{"compound": "(0 0 1) CuGaSnS4 surface", "space_group": "I-4", "system": "outermost layer half a layer of Ga, subsurface 2 S, from the bulk band edges", "method": "DFT (r2SCAN)", "electron affinity [eV]": 5.13}
{"compound": "(2 1 0) GaNb3O9 surface", "space_group": "Pmc21", "system": "outermost layer 2 O, subsurface O, from the bulk band edges", "method": "DFT (r2SCAN)", "electron affinity [eV]": 4.90}
{"compound": "SnWO4", "space_group": "Pnna", "system": "(110) surface, ending in O over O, O, W and O, from the bulk band edges", "method": "DFT (r2SCAN)", "electron affinity [eV]": 4.40}
{"compound": "(0 0 1) Ba2Cu3VS6 surface", "space_group": "C2/c", "system": "outermost layer Cu, subsurface S, from the bulk band edges", "method": "hybrid DFT (HSE06)", "electron affinity [eV]": 3.38}